crystal; method; interfacial energy σ [J m-2]
potassium on top of cadmium sulfide (0001); r²SCAN; -2.07